Simulation summary

PbO(100) [Pbcm] on a BP(110) [F-43m] substrate was studied in r2SCAN+rVV10, where its W_sep equals 0.306 J/m², its shortest interfacial contact distance equals 3.40 Å and its potential step due to the interface dipole equals -0.475 eV. Bi2TeO6(110) [Cmce] on a ZnCN2(100) [I-42d] substrate was studied in r2SCAN+rVV10, where its W_sep equals 1.20 J/m², its shortest interfacial contact distance equals 1.95 Å and its potential step due to the interface dipole equals -1.15 eV. P63/m Si3N4(11-20) on P63mc AlN(10-10) was studied in r2SCAN+rVV10, where its W_sep equals 1.78 J/m², its shortest interfacial contact distance equals 1.60 Å and its potential step due to the interface dipole equals 2.76 eV. Within r2SCAN+rVV10, TiSi2(111) [Fddd] on a W(100) [Im-3m] substrate, fit 3 is found to have a W_sep of 5.14 J/m², a shortest interfacial contact distance of 2.36 Å and a Φ(TiSi2) − Φ(W) of 0.229 eV.